We ran PBEsol on Mg2ScAl3O8 (R-3m) and found that its birefringence (ne − no) is 0.082.